amorphous In-Ga-Zn-O (In:Ga:Zn = 2:2:1), O atom (bonded to 1 In and 2 Ga at 1.82 to 2.11 Å), quenched sample no. 2, free of defects | r2SCAN with semicore states (remark: such values missed their lab check; a learned potential made the glass) | quadrupole coupling C_Q of ¹⁷O: 4.74 MHz
low-density a-InGaZnO₄ model with ρ = 5.24 g·cm⁻³, O atom (bonded to 1 In, 1 Ga and 1 Zn; 3.26 Å from the defect) at an O vacancy holding one H (charge +1; as H on metal; the missing O was bonded to 1 Ga and 2 Zn; nearest metals Ga at 1.9 Å, Zn at 2.1 Å, Zn at 2.2 Å, Zn at 3.0 Å and Ga at 3.0 Å) | HSE06 on r2SCAN geometries (remark: such values missed their lab check; a learned potential made the glass; includes a lasting rearrangement of the glass) | quadrupole coupling C_Q of ¹⁷O: 4.40 MHz
amorphous In-Ga-Zn-O (In:Ga:Zn = 4:1:1), O atom (bonded to 3 In; to 3 In and 1 Zn without the defect; 3.92 Å from the defect) at an O vacancy holding two H (charge 0; as two H on metals; the missing O was bonded to 3 In and 1 Zn; nearest metals In at 2.1 Å, In at 2.1 Å, In at 2.1 Å, In at 3.3 Å and In at 3.8 Å) | r²SCAN (remark: such values missed their lab check; a learned potential made the glass; includes a lasting rearrangement of the glass) | quadrupole coupling C_Q of ¹⁷O: 4.78 MHz | field-gradient asymmetry η: 0.61
amorphous In-Ga-Zn-O (In:Ga:Zn = 3:1:1), O atom (bonded to 3 In and 1 Zn; 3.32 Å from the defect) at an O vacancy holding one H (charge +1; as H on metal; the missing O was bonded to 2 In and 2 Zn; nearest metals Zn at 2.0 Å, In at 2.1 Å, In at 2.4 Å, Zn at 2.6 Å and Zn at 3.1 Å) | HSE06 on r2SCAN geometries (remark: such values missed their lab check; a learned potential made the glass; the sign means little, as η is near 1) | quadrupole coupling C_Q of ¹⁷O: -2.38 MHz
amorphous In-Ga-Zn oxide (In:Ga:Zn = 10:1:1), O atom (of a hydroxyl; neighbours In at 2.20 Å (which has 5 O), In at 2.22 Å (6 O), In at 2.25 Å (5 O); H at 0.971 Å; 0.97 Å from the defect) at interstitial H (charge -1; as a hydroxyl; nearest metals In at 2.4 Å, In at 2.5 Å, In at 2.5 Å, In at 2.6 Å and In at 3.1 Å) | HSE06 on r2SCAN geometries (remark: such values missed their lab check; a learned potential made the glass; it may ionize in a larger cell; metals trap two of the electrons, and in HSE06 such forms are almost never as stable as charge +1; includes a lasting rearrangement of the glass) | quadrupole coupling C_Q of ¹⁷O: -4.72 MHz | field-gradient asymmetry η: 0.37
amorphous In-Ga-Zn-O (In:Ga:Zn = 4:2:3), O atom (bonded to 2 In and 1 Ga; 3.29 Å from the defect) at an O vacancy (charge 0; the missing O was bonded to 3 In; nearest metals In at 1.5 Å, In at 2.1 Å, In at 2.5 Å, Zn at 2.8 Å and Zn at 3.3 Å) | HSE06 on r2SCAN geometries (remark: such values missed their lab check; a learned potential made the glass) | quadrupole coupling C_Q of ¹⁷O: 4.42 MHz
amorphous In-Ga-Zn-O (In:Ga:Zn = 2:1:1), O atom (bonded to 2 In and 2 Zn; 2.84 Å from the defect) at interstitial H (charge -1; as H on metal; nearest metals Zn at 1.7 Å, In at 1.9 Å, In at 2.6 Å, Zn at 2.7 Å and In at 3.0 Å) | HSE06 on r2SCAN geometries (remark: such values missed their lab check; a learned potential made the glass; usually not the lowest form at this charge) | quadrupole coupling C_Q of ¹⁷O: -2.77 MHz
a-GaZnO (Ga:Zn = 1:2), O atom (bonded to 3 Zn; to 4 Zn without the defect; 2.96 Å from the defect) at interstitial H (charge -1; as H on metal; nearest metals Zn at 1.6 Å, Zn at 1.6 Å, Zn at 2.6 Å, Zn at 2.8 Å and Zn at 3.5 Å) | HSE06 on r2SCAN geometries (remark: such values missed their lab check; a learned potential made the glass; usually not the lowest form at this charge; includes a lasting rearrangement of the glass) | quadrupole coupling C_Q of ¹⁷O: 4.69 MHz
a-InGaO (In:Ga = 2:1), O atom (of a hydroxyl; neighbours Ga at 1.91 Å (which has 4 O), Ga at 1.95 Å (5 O); H at 1.016 Å; 1.02 Å from the defect) at interstitial H (charge +1; as a hydroxyl; nearest metals Ga at 2.3 Å, Ga at 2.5 Å, In at 2.7 Å, In at 3.1 Å and In at 3.3 Å) | r²SCAN (remark: such values missed their lab check; a learned potential made the glass; includes a lasting rearrangement of the glass) | quadrupole coupling C_Q of ¹⁷O: 5.11 MHz | field-gradient asymmetry η: 0.41
amorphous In-Ga-Zn-O (In:Ga:Zn = 3:1:2), O atom (bonded to 2 In and 1 Ga; 3.08 Å from the defect) at interstitial H (charge +1; as a hydroxyl; nearest metals Zn at 2.4 Å, In at 2.5 Å, In at 2.7 Å, Ga at 3.0 Å and In at 3.0 Å) | r²SCAN (remark: such values missed their lab check; a learned potential made the glass) | quadrupole coupling C_Q of ¹⁷O: 5.12 MHz | field-gradient asymmetry η: 0.39
amorphous In-Ga-Zn-O (In:Ga:Zn = 5:1:3), O atom (neighbours Zn at 2.05 Å (which has 4 O), In at 2.15 Å (6 O), In at 2.21 Å (5 O), In at 2.27 Å (6 O); 2.4 Å from the defect) at an O vacancy (charge +2; the missing O was bonded to 4 In; nearest metals In at 2.2 Å, In at 2.4 Å, In at 2.4 Å, In at 2.4 Å and Zn at 3.6 Å) | r²SCAN (remark: such values missed their lab check; a learned potential made the glass) | quadrupole coupling C_Q of ¹⁷O: 2.57 MHz | field-gradient asymmetry η: 0.38
amorphous In-Ga-Zn-O (In:Ga:Zn = 1:1:4), O atom (bonded to 1 Ga and 2 Zn; 3.83 Å from the defect) at an O vacancy holding one H (charge +1; as H on metal; the missing O was bonded to 4 Zn; nearest metals Zn at 2.0 Å, Zn at 2.0 Å, Zn at 2.0 Å, Zn at 3.0 Å and Zn at 3.4 Å) | HSE06 on r2SCAN geometries (remark: such values missed their lab check; a learned potential made the glass) | quadrupole coupling C_Q of ¹⁷O: 5.23 MHz